DFT results

TiMo (Cmmm, orthorhombic), (010) facet, 11.7 Å thin film by DFT-PBEsol → electron work function 4.17 eV